{"compound": "ScTi2MnRu4 intermetallic", "space_group": "I4_1/amd", "method": "r2SCAN", "net magnetic moment [μB/atom]": 0.00}
{"compound": "Nb9Se (niobium selenide)", "space_group": "Cmcm", "method": "r2SCAN+rVV10", "net magnetic moment [μB/atom]": 0.00}
{"compound": "cubic ReO3", "space_group": "Pm-3m", "method": "r2SCAN", "net magnetic moment [μB/atom]": 0.00}
{"compound": "elpasolite Cs2KScCl6", "space_group": "Fm-3m", "method": "r2SCAN0", "net magnetic moment [μB/atom]": 0.00}
{"compound": "W3TeSe5", "space_group": "C2/m", "method": "r2SCAN+rVV10", "net magnetic moment [μB/atom]": 0.00}
{"compound": "HfGaSi (hafnium gallium silicide)", "space_group": "Cmcm", "method": "r2SCAN", "net magnetic moment [μB/atom]": 0.00}
{"compound": "Cu2PO4", "space_group": "C2/c", "method": "r2SCAN", "net magnetic moment [μB/atom]": 0.00}
{"compound": "Ni2RuSe6", "space_group": "Pca21", "method": "r2SCAN", "net magnetic moment [μB/atom]": 0.00}
{"compound": "LaCoOs3B4", "space_group": "P2", "method": "r2SCAN", "net magnetic moment [μB/atom]": 0.00}
{"compound": "K6Po2Te", "space_group": "P4/nmm", "method": "r2SCAN+rVV10", "net magnetic moment [μB/atom]": 0.00}
{"compound": "LiReO4 (lithium rhenium oxide)", "space_group": "I-4", "method": "optB86b-vdW", "net magnetic moment [μB/atom]": 0.00}
{"compound": "RuZnGe", "space_group": "Fdd2", "method": "r2SCAN", "net magnetic moment [μB/atom]": 0.00}
{"compound": "Ca4BiBr5 (calcium bismuth bromide)", "space_group": "C2/m", "method": "r2SCAN", "net magnetic moment [μB/atom]": 0.00}
{"compound": "Lu3RhPd2Ga3", "space_group": "P-62m", "method": "r2SCAN", "net magnetic moment [μB/atom]": 0.00}
{"compound": "Co4Ge2P7S3", "space_group": "P1", "method": "r2SCAN", "net magnetic moment [μB/atom]": 0.00}
{"compound": "LiHF2", "space_group": "R-3m", "method": "PBE", "net magnetic moment [μB/atom]": 0.00}